PbFeO(BO3) [Pnma] by DFT (PBE) → heat of formation -1.64 eV atom⁻¹